First-principles data

NiCdSn2 (P-3m1), (10-10) surface, 3.7 Å film; PBE; density of states within about 0.2 eV of the Fermi energy: 0.753 states/eV per atom
SrHfTe₆ (Amm2), ultrathin sheet, 2 monolayers; PBE+D3(BJ); density of states within about 0.2 eV of the Fermi energy: 0.370 states/eV per atom
SrGa₂In₂ (Imm2); PBE; density of states within about 0.2 eV of the Fermi energy: 0.302 states/eV per atom
rutile iridium oxide(001) surface, 7.9-Å-thick slab; PBE; density of states within about 0.2 eV of the Fermi energy: 0.849 states/eV per atom
Pd₄Se(001) surface (P4̄2₁c), 11.3-Å-thick slab; LDA; density of states within about 0.2 eV of the Fermi energy: 0.642 states/eV per atom
TiWTaC₃ (P3m1); r2SCAN; density of states within about 0.2 eV of the Fermi energy: 0.327 states/eV per atom
titanium monosilicide (Cmmm); r²SCAN+rVV10; density of states within about 0.2 eV of the Fermi energy: 0.540 states/eV per atom; average Fermi velocity: 4.818 10⁵ m/s
ZnBi(001) surface (Pbca), 12.4-Å-thick slab; PBEsol; density of states within about 0.2 eV of the Fermi energy: 0.192 states/eV per atom